formula  space group  system  method  remark  result
IrLiNbTl  F-43m  -  r²SCAN  -  direction-averaged lattice contribution to the thermal conductivity at room temperature 6.059 W/m-K; isotopically pure lattice thermal conductivity κ$_{pure}$ at room temperature, averaged over x, y and z 6.134 W/m-K
ordered GaSe$_{0.5}$S$_{0.5}$  P3m1  -  HSE06+D3  -  calculated E$_g$ (direct) 2.317 eV
SrAg2SiS4  I222  -  PET-OMat-S (machine-learned potential)  -  formation enthalpy -0.87 eV per atom
BaNiO2  Cmcm  +2.4% shear strain between [001] and [010]  PET-OMat-S (machine-learned potential)  -  E$_{strain}$ 0.839 meV per atom; shear stress component 0.675 GPa
Ni3Co2Cu  P-3m1  -  LDA  doubtful: it includes the strain energy of another functional's geometry  formation enthalpy 0.20 eV per atom
AlNbPd  I4mm  at the lattice parameters of NbPdGa  PBEsol+DMFT  -  largest long-lived d-shell local moment in the paramagnetic state 0.091 Bohr magnetons; highest instantaneous on-site magnetic moment of the d electrons 1.749 Bohr magnetons; effective mass enhancement 1.083
CGe$_3$  C2/m  -  PBEsol  -  B$_0$ 101 GPa
YGaN2  R3m  -  rev-vdW-DF2  doubtful: it includes the strain energy of another functional's geometry  formation enthalpy -0.97 eV per atom
LaLuO$_6$Y$_2$  P3m1  (0001)-plane biaxial strain: -0.5%  r²SCAN  -  volume per atom 14.0 Å³/atom
Cu$_3$In  P6$_3$/mmc  -  PBEsol  -  formation enthalpy -0.01 eV per atom
Cu2CdSiS2Se2  Fmm2  -  PBEsol  -  electron effective mass m* 0.13 m_0
H$_6$IrY  R-3m  -  rVV10  without LO-TO splitting  highest phonon wavenumber at q = 0 (without LO–TO splitting) 2124 cm^-1
Au$_2$LaZn$_3$  P6/mmm  at the lattice parameters of LaRh$_2$Zn$_3$  HSE06  -  electronic density of states near the Fermi level (within about 0.2 eV) 0.448 states/eV per atom
O$_9$PbTi$_4$  C2  -  PBEsol  without LO-TO splitting  highest phonon wavenumber at q = 0 (without LO–TO splitting) 842 cm^-1
LuNiZn$_4$  P-6m2  -  r²SCAN  -  volume per atom 15.3 Å³/atom
MgHg3SeTe3  Amm2  -  optPBE-vdW  -  volume per atom 35.1 Å³/atom
AlCu$_3$Ga$_2$  P4/mmm  -  PBEsol  -  electronic density of states near the Fermi level (within about 0.2 eV) 0.260 states/eV per atom; single-crystal elastic constant C11 134.3 GPa; single-crystal elastic constant C12 121.3 GPa; single-crystal elastic constant C13 90.41 GPa; single-crystal elastic constant C33 228.4 GPa; single-crystal elastic constant C44 73.55 GPa
SnSi3Ge4  R3m  -  HSE06  -  calculated band-gap energy 0.45 eV
K3AlP2  Ibam  -  HSE06  -  calculated band-gap energy 1.60 eV
TiMoInC  P-6m2  -  r²SCAN  -  calculated band-gap energy 0.00 eV
ordered NaBeAs$_{0.5}$P$_{0.5}$  C2/m  -  HSE06  -  calculated band-gap energy 1.94 eV
KCO3  R-3c  -  HISS  without LO-TO splitting  highest phonon wavenumber at q = 0 (without LO–TO splitting) 1491 cm^-1
BaBi$_2$O$_4$  C2/m  (100)-plane biaxial strain: -1.2%  r2SCAN+D3(BJ)-ATM  -  E$_{strain}$ 1.275 meV per atom; mean in-plane stress σ$_∥$ (positive = tensile) -0.889 GPa
Al$_2$AsGa$_3$N$_4$  R3m  -  r²SCAN  -  density 4.814 g/cm3; mean distance to the closest neighbouring atom 1.963 Å; cell parameter a 3.095 Å; c-axis length 49.14 Å; mean As-site bond distance (CN = 4) 2.944 Å